Calculated properties

GGA-PBEsol run on Ag2CrO2, (10-10) film, about 10 Å thick, with Na for the outermost Ag finished: work function φ = 2.99 eV
GGA-PBEsol run on YZn2Ga2 [P4/nmm], (100) surface, 8.1 Å film finished: work function φ = 4.21 eV
r²SCAN run on trigonal NiPt [P3m1], (11-20)-oriented surface, slab thickness = 8.0 Å finished: work function φ = 4.79 eV
r²SCAN run on MnGaB [Cmmm], (100) surface, 8.4 Å film finished: work function φ = 4.41 eV